{"compound": "orthorhombic HfO2", "space_group": "Pca21", "system": "O-site N, on the O site with 3 Hf neighbours at a mean 2.10 Å, net spin 1 μB at charge 0 and 0 μB at charge -1, in a metastable form at charge -1", "method": "HSE06", "remark": "such energies were too low in their lab check", "E_em^vert (e⁻ capture, initial q = 0) [eV]": 2.54, "vertical photoionization energy for electron emission from charge state -1 [eV]": 4.96, "E_em^vert (h⁺ capture, initial q = -1) [eV]": 1.13, "optical ionization energy (vertical) for hole detrapping from charge 0 [eV]": 3.55}
{"compound": "cubic In2O3", "system": "interstitial N atom, net spin 2 μB at charge +1 and 1 μB at charge 0", "method": "DD-r²SCAN", "remark": "the host also self-traps holes; such values missed their lab check", "E_em^vert (h⁺ capture, initial q = 0) [eV]": 1.53}
{"compound": "cubic Y2O3", "space_group": "Ia-3", "system": "Y vacancy, on the Y site with 6 O neighbours at a mean 2.28 Å, net spin 1 μB at charge 0 and 0 μB at charge -1", "method": "r²SCAN", "remark": "one charge is never the lowest (negative U); the host also self-traps holes; such energies were too low in their lab check", "E_em^vert (h⁺ capture, initial q = -1) [eV]": 0.21, "optical ionization energy (vertical) for hole detrapping from charge 0 [eV]": 2.66}
{"compound": "cubic diamond (C)", "system": "Se at a substitutional site, net spin 0 μB at charge +2 and 1 μB at charge +1", "method": "DD-r²SCAN", "remark": "such values missed their lab check", "E_em^vert (e⁻ capture, initial q = +2) [eV]": 2.03, "vertical photoionization energy for electron emission from charge state +1 [eV]": 3.24, "E_em^vert (h⁺ capture, initial q = +1) [eV]": 2.35, "optical ionization energy (vertical) for hole detrapping from charge +2 [eV]": 3.56}
{"compound": "Si", "system": "complex formed by C at a substitutional site and an interstitial Co atom, net spin 2 μB at charge +1 and 1 μB at charge 0", "method": "DD-r²SCAN", "remark": "the pair isn't bound at some charges; such values missed their lab check", "E_em^vert (e⁻ capture, initial q = +1) [eV]": 0.39, "vertical photoionization energy for electron emission from charge state 0 [eV]": 1.03, "E_em^vert (h⁺ capture, initial q = 0) [eV]": 0.12, "optical ionization energy (vertical) for hole detrapping from charge +1 [eV]": 0.76}
{"compound": "quartz (SiO2)", "space_group": "P3221", "system": "complex formed by O-site C and an interstitial K atom, net spin 2 μB at charge +1 and 1 μB at charge 0, in a metastable form at charge +1", "method": "r²SCAN", "remark": "such energies were too low in their lab check", "E_em^vert (e⁻ capture, initial q = +1) [eV]": 4.03, "optical ionization energy (vertical) for hole detrapping from charge +1 [eV]": 2.58}
{"compound": "monoclinic ZrO2", "system": "Zr-site Sb, net spin 1 μB at charge 0 and 0 μB at charge -1", "method": "HISS", "remark": "one charge is never the lowest (negative U); such values missed their lab check", "E_em^vert (e⁻ capture, initial q = 0) [eV]": 1.43, "vertical photoionization energy for electron emission from charge state -1 [eV]": 4.04}
{"compound": "beta-Ga2O3", "system": "complex formed by O-site N and the O vacancy, on the O site with 3 Ga neighbours at a mean 1.91 Å and the O site with 4 Ga neighbours at a mean 2.01 Å, net spin 0 μB at charge +1 and 1 μB at charge 0, in a metastable form at charge +1", "method": "HSE06", "remark": "one charge is never the lowest (negative U); the host also self-traps holes; such energies were too low in their lab check", "E_em^vert (h⁺ capture, initial q = 0) [eV]": 1.65}
{"compound": "α-Al2O3", "space_group": "R-3c", "system": "C on O's site next to interstitial H, net spin 0 μB at charge +3 and 1 μB at charge +2, in a metastable form at charge +2", "method": "HSE06", "remark": "it has rearranged away from the named sites; one charge is never the lowest (negative U); such energies were too low in their lab check", "E_em^vert (e⁻ capture, initial q = +3) [eV]": 1.21, "optical ionization energy (vertical) for hole detrapping from charge +3 [eV]": 6.90}
{"compound": "sinoite (Si2N2O)", "system": "Si-site Fe, net spin 5 μB at charge -1 and 4 μB at charge -2", "method": "HISS", "remark": "such values missed their lab check", "E_em^vert (e⁻ capture, initial q = -1) [eV]": 1.68, "vertical photoionization energy for electron emission from charge state -2 [eV]": 3.35, "E_em^vert (h⁺ capture, initial q = -2) [eV]": 4.08, "optical ionization energy (vertical) for hole detrapping from charge -1 [eV]": 5.75}
{"compound": "4H-SiC", "space_group": "P63mc", "system": "complex formed by Si-site Sc and Si-site vanadium, on the quasi-cubic site of Si and the quasi-cubic site of Si, net spin 0 μB at charge 0 and 1 μB at charge -1, in a metastable form at charge 0", "method": "HISS", "remark": "such values missed their lab check", "E_em^vert (e⁻ capture, initial q = 0) [eV]": 1.73, "vertical photoionization energy for electron emission from charge state -1 [eV]": 2.53, "E_em^vert (h⁺ capture, initial q = -1) [eV]": 1.15, "optical ionization energy (vertical) for hole detrapping from charge 0 [eV]": 1.95}
{"compound": "wurtzite AlN", "space_group": "P63mc", "system": "B on Al's site next to interstitial H, net spin 1 μB at charge 0 and 0 μB at charge -1, in a metastable form at charge 0", "method": "HISS", "remark": "one charge is never the lowest (negative U); such values missed their lab check", "E_em^vert (e⁻ capture, initial q = 0) [eV]": 3.27, "vertical photoionization energy for electron emission from charge state -1 [eV]": 5.12, "E_em^vert (h⁺ capture, initial q = -1) [eV]": 1.50, "optical ionization energy (vertical) for hole detrapping from charge 0 [eV]": 3.35}
{"compound": "beta-Si3N4", "system": "complex formed by Si-site C and the N vacancy, on the N site with 3 Si neighbours at a mean 1.73 Å, net spin 0 μB at charge +3 and 1 μB at charge +2", "method": "HISS", "remark": "one charge is never the lowest (negative U); such values missed their lab check", "E_em^vert (e⁻ capture, initial q = +3) [eV]": 2.92, "optical ionization energy (vertical) for hole detrapping from charge +3 [eV]": 3.70}